When a neutral Si vacancy in Ge3Si3N8 (space group R3) (28-atom cell) is calculated with GGA-PBEsol, the avg. 1NN radial relaxation around the defect (+ outward, − inward) is 0.150 Å and the maximum change in position of a host atom is 0.280 Å.